At the r2SCAN on HSE06 geometries level, the (Mg$_{Si}$ + Mg$_{Si}$) complex in 4H-SiC (4H polytype, charge 0, spin 2, on the hexagonal site of Si and the quasi-cubic site of Si, about C1 symmetry, nucleus: Si with 4 C at 1.82 to 1.89 Å, 1.82 Å from the atom with the most spin) (remark: a state with opposed spins is lower; the ground state is unsure; the isotropic part lacks core polarization) shows an isotropic hyperfine constant a(²⁹Si) of 8.75 MHz and an axial spin-dipolar term b of the ²⁹Si A-tensor (A∥ = a$_{iso}$ + 2b) of -0.50 MHz. According to PBEsol on HSE06 geometries, interstitial Be in diamond cubic Si (space group Fd-3m) (charge +1, spin 1/2, about D3d symmetry, nucleus: Si with 4 Si at 2.35 to 2.36 Å, 3.56 Å from the atom with the most spin, mean of 6 alike) (remark: the isotropic part lacks core polarization) has an isotropic hyperfine constant a(²⁹Si) of -23.7 MHz and an axial spin-dipolar term b of the ²⁹Si A-tensor (A∥ = a$_{iso}$ + 2b) of -1.39 MHz.